Computed values

Crystal	Space group	Functional	Result
trigonal ScMo<sub>2</sub>S<sub>4</sub>Cl<sub>3</sub>	#149	r2SCAN+rVV10	calculated band gap 1.6 eV
AgNbSe3 (001)	Pnma	r2SCAN+rVV10	work function 5.2 eV